| compound | symmetry | case | experimental value | functional | result |
|---|---|---|---|---|---|
| manganese gallium nitride (Mn3GaN) | Pm-3m, cubic | - | - | DFT-LDA | magnetic moment per atom 0.53 μB/atom |
| Ga2SeTe2 | R-3m, rhombohedral | - | - | PBE+D3(BJ) | a-axis length 3.967 Å; cell parameter along the c axis 26.69 Å; calculated density 6.486 g/cm^3; mean nearest-neighbour distance 2.737 Å |
| Al2BiLuO6 | Fm-3m, cubic | at 6 GPa | - | PBE0@PBE | calculated Eg 4.79 eV |
| CdO | Fm-3m | - | Debye temperature 255 K (NaCl structure, diffraction, neutral-atom scattering factors, X-ray Debye-Waller factors) | PET-OMat-S (machine-learned potential) | Hill-averaged shear modulus GH 42.00 GPa; Young's modulus E in the Hill approximation 113.0 GPa; Hill-averaged Poisson ratio 0.346; longitudinal sound speed in the polycrystalline material 4.785 km/s; S-wave velocity of the polycrystalline material 2.322 km/s; Debye temperature ΘD from the average sound velocity 324.8 K |
| ScGaIn2Te6 | P-6m2, hexagonal | - | - | MACE-MPA-0 (machine-learned potential) | formation energy -0.37 eV per atom |
| MoHfTi2C4 | C2/m, monoclinic | - | - | PET-OMAD-S (machine-learned potential) | Hill-averaged shear modulus GH 156.5 GPa; Young's modulus E in the Hill approximation 388.2 GPa; Hill-averaged Poisson ratio 0.240; longitudinal sound speed in the polycrystalline material 7.439 km/s; S-wave velocity of the polycrystalline material 4.350 km/s; Debye temperature ΘD from the average sound velocity 655.9 K |
| SnZrHfS6 | P3m1, trigonal | biaxial ε∥ = -2%, (0001) plane | - | optB88-vdW | calculated minimum direct energy gap 1.357 eV |
| ordered InP0.5Sb0.5 | P3m1, trigonal | ordered P3m1 structure with 38% unlike-atom pairs | - | r2SCAN meta-GGA | volume 30.3 Å³ per atom |